At the DFT (PBEsol) level, Nb5Ru (space group P4/mmm) (+1.6% uniaxial strain parallel to [100]) shows a volume of 17 Å³ per atom. According to HSE06 hybrid DFT, ScMo5 (space group C2/m) (at 6 GPa) has a density of electronic states g(E) within roughly 0.2 eV on either side of the Fermi level of 0.532 states/eV per atom. At the r²SCAN+rVV10 level, CoNiAgIr (space group Pmm2) shows a formation energy of 0.3 eV/atom. According to HSE03+SOC, TiSe2Br2 (space group C2/m) has a calculated Eg of 1.5 eV.